Task: estimate the GW (G₀W₀@PBE) result for AlGaN₂ in #123 (uniaxially strained by -1% along [001]).
Answer: calculated VBM–CBM gap 1.77 eV

Q: What does DFT (PBE) give for Cs₂O₃Pb in #36 (uniaxially strained by -1% along [001])?
A: The calculated VBM–CBM gap is 1.55 eV.

Task: estimate the PBE+D3 result for O₂SnZn in #99 (2 GPa).
Answer: calculated VBM–CBM gap 0.92 eV

Task: estimate the DFT (PBE) result for AuSSbSe in #160 (3 GPa).
Answer: calculated VBM–CBM gap 0.44 eV